Simulation summary

## LaAgSi [I41md], (101) surface
r²SCAN+rVV10 results
specific surface energy: 1.38 J/m²

## Hf7Rh8Hg3Cd2 [P4/mmm, No. 123], (001) surface plane
r²SCAN+rVV10 results
specific surface energy: 0.57 J/m²

## Cs2YbCl4 [I4/mmm], (001) surface
r²SCAN+rVV10 results
specific surface energy: 0.16 J/m²

## YNiBC [P4/nmm], (110) surface, no spin
DFT (r2SCAN) results
specific surface energy: 1.63 J/m²

## Ba2Bi [I4/mmm], (110) surface
r²SCAN+rVV10 results
remark: perhaps lowered by a distortion
specific surface energy: 0.44 J/m²

## thorium(IV) sulfide (ThS2) [Fm-3m, No. 225], (331) surface plane
r²SCAN+rVV10 results
specific surface energy: 0.79 J/m²

## Ba2PdAg [Fm-3m, No. 225], (211) surface plane
DFT (r2SCAN) results
specific surface energy: 0.48 J/m²

## ThSiTe [P4/nmm, No. 129], (001) surface plane
r²SCAN+rVV10 results
specific surface energy: 0.37 J/m²